Calculations on γ-Ge<sub>3</sub>N<sub>4</sub> with DFT-HSE06 yield a formation energy of 0.03 eV/atom. Measurements on Ge3N4 (phase not stated) find a formation enthalpy of -15.7 kcal/mol (298 K). Calculations on GeO<sub>4</sub>Zr in I4<sub>1</sub>/a with SCAN yield a calculated band gap of 4.50 eV. Calculations on IIn in Cmcm with r2SCAN+rVV10 yield a formation energy of -0.52 eV/atom. When it is measured, the formation enthalpy is -116.3 kJ/mol (298 K). With PBE+D3, we obtain for rock-salt ZrC in Fm-3m a longitudinal speed of sound of 8.29 km/s, a transverse speed of sound of 5.05 km/s and a Debye temperature of 709 K. In experiments on ZrC (Fm-3m), the longitudinal speed of sound is 8.24 km/s (298 K) and the Debye temperature is 649 K (NaCl type, calorimetric).